Simulation summary

- OH-terminated α-cristobalite SiO2(101) with 4.9 single Si-OH groups per nm², band of the Si-O stretch of OH bonded to Si (mixed with the bend of OH bonded to Si; motion of the slab's own bonds; 8 modes per cell) at the reacting site before the step O-H* + HfI4 → O-HfI3* + HI, 1.6 nm² surface cell: DFT (PBEsol) (remark: not checked against measurements) infrared intensity I_⊥ (per cell, field perpendicular to the surface plane) 510 km/mol
- O vacancy with added F near the Al2O3/As-terminated In0.5Ga0.5As(001) interface, a-Al2O3 region, 1.8 Å from interface 1 (top face of As-terminated In0.5Ga0.5As(001) facing Al2O3): HSE06 hybrid DFT (remark: one site in one model; the carrier is trapped on other atoms nearby; not checked against measurements) fluorine binding energy (positive when bound, relative to the free atom) for a charge-conserving reaction at q = +1 6.54 eV
- ZrSiO4 in I41/amd, Ge on Zr's site: r²SCAN with HSE06 band edges + a polaron self-interaction correction (remark: a charge may not be stable; the host's gap may be too narrow; the carriers probably lie mostly on the host's atoms) (+/0) charge transition level above the VBM 0.94 eV, (+/0) charge transition level below the CBM 5.51 eV
- amorphous In-Ga-Zn-O (In:Ga:Zn = 4:1:1), In atom (bonded to 5 O at 2.04 to 2.43 Å), non-defective cell, melt-quench realization 6: LAK on r²SCAN geometries (remark: such values missed their lab check, which had only other elements; a learned potential made the glass) ¹¹⁵In quadrupolar coupling constant C_Q -294 MHz
- the aqueous reaction H3PO4 + Zr(OH)3(OSiF3) → SiF3(OP(O)(OH)2) + Zr(OH)4, undissociated molecules at 1 mol/L in pure water, no explicit solvent: ωB97M-V/SMD//B3LYP-D4 (remark: checked against only a few measurements) free energy of reaction ΔG_r (T = 25 °C) 50.3 kJ mol⁻¹, electronic reaction energy 57.9 kJ mol⁻¹
- a single Ru adatom at an A step (with a square microfacet), with Al in every third site of its edge, of Ru(0001): transition-state theory on r²SCAN+rVV10 with PBEsol's prefactor (remark: this method missed its lab check on barriers; the slab's magnetism may be an artefact; the added element's arrangement is assumed; the prefactor is assumed, and may be tenfold off) rate constant k(25 °C) per path for descent of the step by the exchange mechanism 250000 s⁻¹, rate constant k(100 °C) per path for descent of the step by the exchange mechanism 6.7e+06 s⁻¹, rate constant k(250 °C) per path for descent of the step by the exchange mechanism 2.9e+08 s⁻¹
- nitrogen-containing SiO2 on the (001) surface of silicon, Si atom (bonded to 1 N at 1.85 Å and 3 Si at 2.33 to 2.45 Å; bonded to the added N; 2.4 Å into the Si from the interface) at a Si dangling bond (backed by three Si) with N in place of the Si (charge 0; 1.8 Å into the Si from the interface) in a stack: r²SCAN ΔSCF on HSE06 geometries (remark: atoms' shifts narrowly missed their lab check; one small model of the interface; the frozen core made Si's shifts 12% too large in test molecules) Si 2p XPS chemical shift from the mean binding energy inside the defect-free silicon 0.85 eV
- Al(CH3)3 adsorbed on Al/Ni-terminated NiAl(110) precovered with 1.2 iPr-dad per nm², 1.64 nm² cell, iPr-dad: 1,4-diisopropyl-1,4-diazabutadiene: RPBE//rev-vdW-DF2 (remark: the same calculation in rev-vdW-DF2 missed its lab check on clean surfaces) adsorption energy ΔE_ads (exothermic negative) 0.47 eV
- SiC in P63mc, Fe on Si's site at the Si core of the basal 90° Shockley partial, 4H polytype, Burgers vector 1/3⟨1-100⟩, line along ⟨11-20⟩, glide plane (0001), core structure: glide set, with the double-period reconstruction, one defect per 12.3 Å of line: r2SCAN meta-GGA nearest-neighbour distance of Fe in the bulk, charge state -1 2.00 angstrom, Löwdin charge of Fe in the bulk, charge state -1 1.37 e, Hirshfeld magnetic moment of Fe in the bulk in charge state -1 3.66 μB
- a single In adatom on bare NiSi(010), in the setting Pnma, whose b is the shortest axis: rev-vdW-DF2 (remark: the same calculation in r2SCAN+rVV10 missed its lab check on barriers; probably depends on the cell's size; the thin slab distorts; the surface is metastable, as it has a lower form) surface migration energy by the hopping mechanism, easiest direction 0.430 eV, activation energy for adatom hopping in the second easiest direction 0.578 eV
- bare W(110) surface, ordered monolayer of the carboxylic acid C12H24O2 (R-COOH → RCOO* + ½ H2, R = undecyl), surface density 4.04 molecules per nm², 2 in each cell: rev-vdW-DF2 (remark: not checked against measurements; a carboxylate has bent over, and binds through its carbon too) per-molecule reaction energy ΔE_r (from the uncoated surface and gaseous reactant, ΔE_r < 0 favorable) -2.96 eV, area-normalized reaction energy with respect to the uncoated substrate and the vapor (negative values favorable) -12.0 eV/nm²
- Ir_3 on Si(100)-(2×1) fully terminated by Cl at one Cl per dimer atom, putative global minimum, including any reaction with the surface: r²SCAN+rVV10 (remark: this method missed its lab check; an atom lies within the surface; may include a change of the surface itself; the lowest form lies wholly beneath the top layer; it reacts with the surface, and a lower structure may well be missing) per-atom dissociation energy of the supported cluster into isolated adatoms 0.88 eV
- amorphous In-Ga-Zn oxide (In:Ga:Zn = 1:3:6), O atom (bonded to 2 In and 2 Zn; 3.58 Å from the defect) at interstitial H (charge -1; as a hydroxyl; nearest metals Zn at 2.6 Å, Zn at 2.6 Å, Zn at 2.6 Å, Ga at 2.6 Å and Zn at 2.8 Å): r2SCAN meta-GGA (remark: such values missed their lab check; a learned potential made the glass; it may ionize in a larger cell; metals trap two of the electrons, and in HSE06 such forms are almost never as stable as charge +1; includes a lasting rearrangement of the glass) ¹⁷O C_Q -1.89 MHz, asymmetry parameter of the nuclear quadrupole interaction 0.79
- abstraction reaction Zn(CH3)2 + NH2 → Zn(CH2)(CH3) + NH3 in the gas phase: transition-state theory with Eckart tunneling on PW6B95-D3(BJ)//ωB97X-D3(BJ) log10 of the high-pressure-limit rate constant (cm³ molecule⁻¹ s⁻¹) at 100 °C -15.3, log10 of the high-pressure-limit rate constant (cm³ molecule⁻¹ s⁻¹) at 200 °C -14.8, log10 of the high-pressure-limit rate constant (cm³ molecule⁻¹ s⁻¹) at 300 °C -14.4, log10 of the high-pressure-limit rate constant (cm³ molecule⁻¹ s⁻¹) at 400 °C -14.1
- ZnS in F-43m, Cu_Zn at the ISF on the (111) plane, in the q = -1 charge state: r2SCAN meta-GGA Bader charge on Cu at the site closest to the fault plane 0.53 e, nearest-neighbor distance of Cu on the site nearest the fault plane 2.291 angstrom, copper Bader net charge away from the fault (bulk-like site) 0.52 e, nearest-neighbor distance of Cu far from the fault 2.30 angstrom
- defect complex of an oxygen vacancy and an added hydrogen atom near the a-HfO2/a-SiO2 heterointerface, within non-crystalline SiO2, 1.5 Å from interface no. 1: r2SCAN meta-GGA (remark: one site in one model; a metastable level in HSE06; the same calculation in HSE06 missed its lab check) (+1/0) charge transition level above the VBM of amorphous HfO2 3.94 eV
- β-Si3N4, O substitutional on N paired with a B substitutional on Si, N site type: 3 × Si at mean 1.74 Å, spin polarization 1 μB at q = -1 and 0 μB at q = -2, metastable minimum used for q = -1: r2SCAN meta-GGA (remark: one charge is never the lowest (negative U); the pair isn't bound at some charges) mass-weighted atomic displacement between the relaxed -1 and -2 charge states 2.06 amu^½ Å, ΔR_max between charge states -1 and -2 0.21 angstrom
- otherwise clean InP(110) surface, reaction AsH2* + H* → AsH* + H2(g) (elimination from an adsorbed fragment; the group's H leaves with the other site's H, and its As atom bonds to that site) at two bonded surface atoms (In-AsH2 and P-H), 1.47 nm² supercell: RPBE//r²SCAN+rVV10 (remark: not checked against measurements; the surface rearranged as it relaxed) ΔE to the non-interacting products (reaction energy) 0.78 eV, ΔE_r to the adsorbed product state, prior to desorption 0.80 eV, desorption energy of the gaseous product -0.02 eV
- N2H4 adsorbed on the Mo(110) surface precovered with 1.1 × 10^14 C6H6/cm², supercell area of 1.75 nm²: optB88-vdW//rev-vdW-DF2 (remark: the same calculation in rev-vdW-DF2 missed its lab check on clean surfaces) adsorption energy ΔE_ads (exothermic negative) -1.49 eV
- N(CH3)2 adsorbed on Pt(111): rev-vdW-DF2 net atoms-in-molecules (AIM) charge of the adsorbate -0.03 e, ΔWF on adsorption, 1.29 nm² per adsorbate -0.86 eV, largest harmonic frequency of the adsorbed species 2988 cm-1
- outward N diffusion step at the Ti5Si3(0001) surface terminated by Si and Ti, 2.1 N atoms/nm², from the most stable subsurface site within 2.15 Å of the surface to the most stable surface site: r²SCAN+rVV10 on rescaled rev-vdW-DF2 geometries (remark: not checked against measurements; the slab may have a lower magnetic state) overall activation energy (no ZPE) 2.33 eV
- AlOs in Pm-3m, free-standing wire, 0.57 nm across and running along [110],, 8 atoms/cell, cell formula Al4Os4, 300 K, I ∥ wire axis: PBEsol + non-self-consistent spin-orbit coupling on rescaled r²SCAN geometries (remark: not checked against measurements; partly reconstructed from the ideal cut; very sensitive to the Fermi level) ballistic conductance at E − E_F = -0.2 eV 2.85 G₀, ballistic conductance at E − E_F = -0.1 eV 1.78 G₀, ballistic conductance at E − E_F = +0.1 eV 1.86 G₀, ballistic conductance at E − E_F = +0.2 eV 2.14 G₀
- gaseous ZnMe2(NH3), name: amminedimethylzinc: G0W0@ωB97X-D3(BJ)//ωB97X-D3(BJ) ionization energy of occupied level 1, counted from the highest, degenerate levels grouped 8.7 eV
- dissociation of CH3CH2CH* into CH3CH2C* and H* on the Si-terminated HfSi(210) surface (lattice parameters b < c < a): optB88-vdW//rev-vdW-DF2 (remark: not checked against measurements) energy of reaction with all species adsorbed separately 0.39 eV
- ZrB2 in P6/mmm, diffusion of interstitial Re: RPBE on r²SCAN geometries (remark: not checked against measurements; may not be converged with the cell's size) solution energy at the highest saddle point, relative to bulk Re 13.31 eV
- hydroxylated α-Al2O3(0001) surface with 15.3 bridging OH groups per nm², band of the O-H stretch of OH bonded to two Al (the higher in wavenumber of 2 such; 3 modes per cell) at the reacting site before the step Ru(chd)(CO)3 → Ru(chd)(CO)2* + CO (chd = 1,3-cyclohexadiene), 1.4 nm² surface cell: r²SCAN+rVV10 bond length averaged over the stretching bonds 0.957 angstrom, axial component of the bond's Cartesian interatomic force constant 51.1 eV/Å²
- amorphous InGaZnO4 of low density (5.24 g/cm³), Ga atom (neighbours O at 1.82, 1.83 and 1.85 Å; H at 1.59 Å; nearest metal Zn at 2.86 Å; 1.59 Å from the defect) at an O vacancy with one H 2.5 Å away (charge -1; as H on metal; the missing O was bonded to 1 In and 2 Zn; the metals nearest to the vacant site are Zn at 1.2 Å, In at 1.9 Å, Zn at 2.8 Å, Ga at 3.1 Å and Ga at 3.4 Å): r²SCAN ΔSCF (remark: not checked against measurements; a learned potential made the glass; metals trap two of the electrons, and in HSE06 such forms are almost never as stable as charge +1; without the cell's charged background, about 0.2 eV higher per unit of positive charge) ΔE_B(Ga 2p) with respect to the pristine-film Ga average -0.25 eV
- oxygen vacancy (V_O) close to the interface between amorphous Y2O3 and amorphous SiO2, 2-coordinated site (all Si) in a-SiO2, 4.3 Å away from interface 1, E_F at the top of the a-Y2O3 valence band, μ set by molecular O2: r2SCAN meta-GGA (remark: one site in one model; not converged with the cell's size; not checked against measurements) formation energy, charge state +2 3.78 eV
- AlRh in Pm-3m, vacancy-assisted Ca migration, on the Rh sublattice, in a pair with one Rh vacancy: RPBE on r²SCAN geometries (remark: not checked against measurements; may not be converged with the cell's size) vacancy–solute binding energy, positive for attraction 0.25 eV
- anatase TiO2(001) with a terminal hydroxyl coverage of 4.7 OH/nm², reaction O-H* + MgCp2 → O-Mg(C5H5)* + CpH (first ligand exchange), 1.28 nm² supercell: HSE06-D3(BJ)//r²SCAN+rVV10 (remark: r2SCAN+rVV10 missed its lab check on barriers; charge probably enters the slab's conduction band, so it's sensitive to the k-mesh and method) ΔE‡ measured from the infinitely separated reactants -0.52 eV, reverse reaction barrier relative to the adsorbed product state 0.65 eV
- surface step CH3CH* → CH3* + CH* on Al-terminated ZrAl3(110) with the D0₂₃ structure: harmonic transition-state theory on rev-vdW-DF2 (remark: this method missed its lab check on barriers) log10 of the forward rate coefficient in s⁻¹ at 200 °C -5.5, log10 of the forward rate coefficient in s⁻¹ at 300 °C -2.3, log10 of the forward rate coefficient in s⁻¹ at 400 °C 0.1, log10 of the backward rate constant in site⁻¹ s⁻¹ at 300 °C and unit coverages -2.4
- Si vacancy near the interface in a HfO2/SiO2/Si0.75Ge0.25(001) stack, Si0.75Ge0.25 strained to Si, 1.6 Å deep in Si0.75Ge0.25 at the lower interface 4, Si0.75Ge0.25(001)/SiO2, 4 Si neighbours: r2SCAN meta-GGA (remark: one site in one model; one charge is only metastable; the defect moves or rebonds away from this site; includes a wider rearrangement of the stack; not converged with the cell's size; the same calculation in HSE06 missed its lab check) (+2/0) charge transition level above the VBM of Si0.75Ge0.25 -0.97 eV, (+1/0) charge transition level above the VBM of Si0.75Ge0.25 -0.68 eV